Computed values

a slab model of the antipolar orthorhombic Pbca Hf₀.₅Zr₀.₅O₂ (100) surface (free-standing, 6 cation layers) (hkl for a 10.0 × 5.2 × 5.1 Å cell, Hf/Zr planes alternating, +1 O (peroxide) per face per 27 Å²) was studied in r2SCAN+rVV10 (remark: not checked against measurements), where its surface excess stress parallel to the cell edge of length 5.06 Å (positive values indicate tension) equals 3.74 N/m, its in-plane surface stress normal to the 5.06 Å lattice vector (positive = tensile) equals 4.08 N/m and its absolute shear surface stress along the 5.06 Å lattice vector equals 0.01 N/m.